transition-state theory on r2SCAN+rVV10 run on amorphous SiO2 with one OH group per six Si atoms (Si36O75H6 model), one Cl2 molecule, closest guest–host pair Cl···H at 2.75 Å, in one cell's bottleneck centred 2.2 Å from the nearest atom of the glass without the guest (remark: not checked against measurements; the glass is a bond-switching model; uncertain by an order of magnitude or more; a real film may be far more permeable) finished: log10(P in mol/m/s/Pa) for the given cell, dilute-gas regime, 200 °C = -23.5, log10(P in mol/m/s/Pa) for the given cell, dilute-gas regime, 400 °C = -21.3
harmonic transition-state theory on RPBE//rev-vdW-DF2 run on reaction Ru(acac)2(CO)2* → Ru(CH3C(O)CHC(CH2)O)(acac)(CO)2* + H* on Al/Ru-terminated RuAl(110), acac: acetylacetonate (remark: the reactant is unbound in this method, so this means little) finished: log10(kf/s⁻¹) at 200 °C = 12.5, log10(kf/s⁻¹) at 300 °C = 12.6, log10(kf/s⁻¹) at 400 °C = 12.7
TASK on r2SCAN geometries run on anatase-phase TiO2 (space group I41/amd) with 0.781% of the O atoms replaced by Cl (4.6×10²⁰ cm⁻³), periodic array of neutral dopants, undoped r2SCAN lattice, site symmetry m, no SOC (remark: not checked against measurements; another form is close in energy, and other methods may prefer it) finished: number of free electrons per dopant atom = 1
HSE06 on r2SCAN geometries run on interstitial Ru in amorphous TeO2, EF at midgap (remark: not checked against measurements; a learned potential made the glass) finished: q of the most stable charge state = 1 e
r²SCAN run on monoclinic ZrO2, scandium substituting for zirconium complexed with nitrogen substituting for oxygen, charge +4, at a 3-fold site of O, C1 symmetry, local vibrational mode: the highest of 2 (remark: its lab check passed, but had no case like this; the structure may be metastable in r2SCAN) finished: ν_harm(¹⁵N) − ν_harm(¹⁴N) for isotopic substitution of the defect N = -22.5 1/cm
DD-RSH-CAM run on As2 Se3 (C2/m, #12), niobium substituting for arsenic, at the 4i position with 6 Se nearest neighbours at 2.68 Å on average (remark: less sure for a partly filled d or f shell; a charge may not be stable; this method missed its lab check) finished: trap level Et − Ev (2+/1+) = 0.52 eV, trap depth Ec − Et (2+/1+) = 0.42 eV, trap level Et − Ev (1+/0) = 0.68 eV, trap depth Ec − Et (1+/0) = 0.26 eV, trap level Et − Ev (0/1-) = 0.77 eV, trap depth Ec − Et (0/1-) = 0.16 eV
r2SCAN ΔSCF run on Mg1 O1 (Fm-3m, #225), titanium substituting for magnesium complexed with sodium substituting for magnesium, charge +1, atom: Na with 6 O at 2.18 to 2.24 Å, part of the defect (remark: such values missed their lab check, which had only other elements) finished: Na 1s BE shift referenced to the sodium-on-magnesium defect with charge -1 = 0.95 eV, initial-state term of ΔEB(Na 1s) (reference: Na on the Mg site, defect charge -1) = 0.97 eV, final-state component of the Na 1s CLS (vs. Na_Mg with q = -1) = -0.02 eV
r2SCAN on r2SCAN+rVV10 geometries run on Ce dopant on the Zn sublattice at the (21-30)-plane 180° domain wall in wurtzite ZnO, IDB* wall with one kink per 2.5 unit cells, moving by kink propagation, q = +2, wall area per defect 89 Å² (remark: not checked against measurements; one structure has almost no gap; uncorrected for its images' field, which can attract the wall) finished: domain-wall binding energy of the defect (positive = bound) = 0.247 eV, absolute difference in defect energy between the two domains = 0.000 eV
RPBE-D3(0) on r2SCAN+rVV10 geometries run on one Ne atom on free-standing graphene with a trivacancy, in the van der Waals well finished: total m_spin = 1 μ_B
vdW-DF2 run on silicon precursor trisilylamine on pristine Al(111), molecular adsorption, coverage 0.91 nm⁻² (remark: the same calculation in r2SCAN+rVV10 missed its lab check) finished: adsorption energy, defined as E(adsorbate/surface) − E(surface) − E(free adsorbate) = -0.47 eV
PBE0-D3(BJ)/SMD//B3LYP-D4 run on the aqueous cleavage of the Al-N bond of AlCl2(H2O)-NHAl(OH)2(H2O) (a cluster model of AlN) by H2O2 (keeping its O-O bond), 3 further explicit waters, etchant at 1 mol/L, a path on which the metal first binds the new group (remark: this method missed its lab check; the metal has fewer neighbors than in many solids, so may react far more easily than its film; the metal may hold too few waters; ωB97M-V's barriers on metals are below measured ones; forms with a further bridge, which can be much lower, were left out) finished: ΔG‡ at 25 °C (maximum rise in G from the reactants or any prior minimum) = 81.5 kJ/mol, log10 of the pseudo-first-order Eyring rate constant per bond in s⁻¹ at 25 °C and 1 mol/L etchant = -1.5
HSE06-D3(BJ)//r2SCAN+rVV10 run on Ge(100)-(2×1), with one H on each dimer atom, reaction Ge-H* + ZrCl4 → Ge-Cl* + ZrHCl3 (ligand's swap with surface hydrogen), 1.28 nm² cell (remark: not checked against measurements) finished: activation barrier from the adsorbed state = 1.21 eV, ETS relative to separated reactants = 0.40 eV, reverse barrier from the adsorbed products = 0.15 eV, overall kinetic barrier for reaction and desorption (largest cumulative climb between any state and a later one) = 2.08 eV
ωB97M-V/SMD//B3LYP-D4 with no outer waters run on [Cd(C6H5O2)(H2O)4]+ in water, distorted octahedral, singlet, ligand bound by 1 phenolic O and 1 phenolic OH, protonated at coordinated phenolic O; ligand, in any protonation state: catecholate finished: Wiberg bond order from Cd to the ligand's phenolic O = 0.19, Wiberg bond order from Cd to the ligand's phenolic OH = 0.07, WBI_min(Cd–OH2) = 0.09, max. WBI(Cd–OH2) = 0.11
PBEsol run on La-doped polar orthorhombic (Pca2_1) Hf0.5Zr0.5O2 with La on 6.25% of cation sites, compensating vacancies on 1.56% and uncompensated vacancies on 1.56% of the O sites, zero stress, single Hf15Zr15La2O62 SQS cell, homogeneous polarization switching with polar and spacer layers interchanged (remark: not checked against measurements) finished: barrier height for polarization switching = 56.1 meV per formula unit, energy of the switched state referenced to the as-built state, dopants staying on the same sites = 32.4 meV per formula unit, ferroelectric polarization Ps along c, half of the total reversal 2P_s = 47.1 μC/cm2
r2SCAN-D4/SMD//B3LYP-D4 with 12 explicit outer waters run on the aqueous equilibrium [As(C2H4NO2)(OH)2] + C2H5NO2 ⇌ [As(C2H4NO2)2(OH)] + H2O, ligand, in any protonation state: glycinate (remark: not checked against measurements, and ωB97M-V/SMD's mean absolute error on binding constants is 2.5 log units; a species may have a lower form) finished: log K at 25 °C = -7.7
r²SCAN run on non-crystalline In–Ga–Zn oxide with [In]:[Ga]:[Zn] = 1:2:1, In atom (neighbours O at 2.08, 2.15, 2.19, 2.42 and 2.61 Å; H at 1.75 Å; nearest metal Ga at 2.99 Å; 1.75 Å from the defect) at interstitial H (charge -1; as H on metal; nearest metals In at 1.7 Å, Ga at 1.8 Å, Ga at 2.5 Å, Zn at 3.1 Å and Ga at 3.4 Å) (remark: not checked against measurements; a learned potential made the glass; usually not the lowest form at this charge; includes a lasting rearrangement of the glass; without the cell's charged background, about 0.2 eV higher per unit of positive charge; with the core hole its sign may differ) finished: initial-state In 1s core-level shift (CLS) from the mean In binding energy in the defect-free film = 0.58 eV, initial-state indium 1s core-electron binding energy minus that of the same atom without the defect = 0.12 eV
HSE06 on r2SCAN geometries run on amorphous oxide of In and Zn in the atomic ratio 1:2, Zn atom (bonded to 4 O; 2.53 Å from the defect) at interstitial H (charge +1; as a hydroxyl; nearest metals Zn at 2.2 Å, Zn at 2.5 Å, In at 2.6 Å, In at 2.6 Å and In at 2.8 Å) (remark: such values missed their lab check; a learned potential made the glass) finished: C_Q (e²qQ/h) of ⁶⁷Zn = -21.2 MHz
G0W0@ωB97X-D3(BJ)//ωB97X-D3(BJ) run on gaseous ReMe3, name: trimethylrhenium (remark: not checked against measurements) finished: vertical ionization energy from occupied level 1 (counted from the HOMO, degenerate levels as one) = 6.2 eV, vertical ionization energy from occupied level 2 (counted from the HOMO, degenerate levels as one) = 7.1 eV, vertical ionization energy from occupied level 3 (counted from the HOMO, degenerate levels as one) = 7.8 eV, vertical ionization energy from occupied level 4 (counted from the HOMO, degenerate levels as one) = 10.5 eV, vertical ionization energy from occupied level 5 (counted from the HOMO, degenerate levels as one) = 10.7 eV, vertical ionization energy from occupied level 6 (counted from the HOMO, degenerate levels as one) = 10.9 eV
HSE06 on r2SCAN geometries run on amorphous oxide of Ga and Zn in the atomic ratio 1:2, O atom (bonded to 2 Ga and 1 Zn at 1.80 to 2.02 Å), sample 4, generated by quenching, no defect introduced (remark: such values missed their lab check; a learned potential made the glass) finished: electric quadrupole coupling constant C_Q of the O-17 nucleus = 5.31 MHz
ωB97M-V/SMD//B3LYP-D4 run on HF2⁻-mediated Ta–O bond scission in the Ta2O5 model cluster TaO(OH)2-OTaO(OH)2 in water, no further explicit waters, etchant at 1 mol/L, a path on which the metal first binds the new group (remark: this method missed its lab check; includes the metal's uptake of water; the metal may hold too few waters; with so few waters the separated reactants lie too high, so the etchant seems too reactive; forms with a further bridge, which can be much lower, were left out) finished: ΔGRC relative to isolated reactants (T = 25 °C) = 0.5 kJ/mol, free energy of TS1 (Ta–F formation with H transfer) relative to the isolated reactants at 25 °C = 9.9 kJ/mol, ΔG(INT1) at 25 °C relative to separated reactants (scissile bond intact, incoming non-water ligand coordinated to the metal) = -50.5 kJ/mol, Gibbs free energy change at 25 °C from the separated reactants to the second intermediate, with the bond intact and a new non-water ligand on the metal center = -115.3 kJ/mol, Gibbs free energy of the product complex relative to the separated reactants at 25 °C = -64.3 kJ/mol
r2SCAN-D4/SMD//B3LYP-D4 run on Si–Ge oxidation reaction between HO2⁻ and the Si(GeH3)(SiH3)(OH)–GeH3 molecular cluster model of SiGe in aqueous solution, 3 additional explicit water molecules, 1 M etchant, stepwise oxidation (remark: this method missed its lab check; the change with temperature is unreliable; ωB97M-V's barriers for Ge and SiGe are far above those from measured etch rates) finished: log10 of the pseudo-first-order Eyring rate constant per bond in s⁻¹ at 80 °C and 1 mol/L etchant = 7.1
r²SCAN run on 4H-SiC (P63mc), Cl on C's site next to Ga on Si's site, 4H polytype, charge 0, on the Si site with 4 C at 1.89 to 1.90 Å and the C site with 4 Si at 1.88 to 1.90 Å, atom: Cl with 3 Si at 2.21 to 2.58 Å and 1 Ga at 2.35 Å, part of the defect finished: net Bader charge on Cl in the ground state = -0.86 e
HSE06 run on regular Si atom (as a self-trapping site) near the interface of amorphous SiO2 on amorphous InGaZnO4 (model 2), 5.5 Å into the amorphous SiO2 from interface 1, at a site bonded to 4 O, Fermi level at the VBM of amorphous InGaZnO4 (remark: one site in one model; not checked against measurements) finished: E_f(q = 0) relative to the neutral as-built site = 0.00 eV
RPBE on r2SCAN+rVV10 geometries run on Pt(111)/wz-Al0.67Sc0.33N(0001)/Pt(111) heterostructure under short-circuit conditions, 8 cation planes thick, ordered alloy with zigzag chains of the rarer cation, fcc Pt strained to fit the film, single domain, with 1/3 O added for each outermost cation at its top interface, polarized away from the top interface (remark: the same calculation in HSE06 missed its lab check; an interface reacted) finished: EC − EF at the interface that the polarisation points away from = 1.35 eV, φBn at the interface where P points from the film into the electrode = 2.00 eV, hole Schottky barrier height with polarization pointing away from the interface = 1.73 eV, hole SBH at the interface on the head side of the polarization vector = 1.07 eV